Compound	Symmetry	System	Theory	Remark	Result
SnGeO4	I4_1/a	-	WC	doubtful: it includes the strain energy of another functional's geometry	formation energy -1.67 eV/atom
Cd4STe3	Pmm2	-	PBEsol	doubtful	cell volume per atom 31.6 Å^3/atom
W2SeTe3	P3m1	-2.4% biaxial strain in the (0001) plane	PBE+D3(BJ)	-	strain energy 15.77 meV atom⁻¹; mean biaxial stress (tension positive) -4.718 GPa
HgBiO2	P21/m	-	PBE+D3(BJ)	-	mass per unit volume 10.14 g/cc; unit-cell parameter b 3.490 Å; lattice parameter β (conventional cell) 108.0 °; shortest distance between bismuth and a neighbouring atom 2.136 Å
TiTa2NbO8	Cmmm	-	PBE	-	mass per unit volume 7.419 g/cc; average nearest-neighbor distance 2.031 Å; a-axis length 6.836 Å; unit-cell parameter b 6.907 Å; cell parameter along the c axis 5.979 Å; ⟨d_NN⟩ (Ta site, 6-fold coordination) 2.040 Å
In4SbP3	P-43m	+3% biaxial strain in the (001) plane	r2SCAN	-	strain energy 12.18 meV atom⁻¹; mean biaxial stress (tension positive) 2.284 GPa
Pt3SSe5	-	atomically thin sheet, on the lattice of Sn3SSe5	PBE	-	average nearest-neighbor distance 2.508 Å; geometric thickness (center to center of the outermost atoms) 2.517 Å; ⟨d_NN⟩ (Pt site, 6-fold coordination) 2.535 Å
SnCdSiGeO7	P1	+2.4% uniaxial strain along [010], other dimensions held	PBEsol	doubtful	directionally averaged hole effective mass (harmonic mean) 2.695 m₀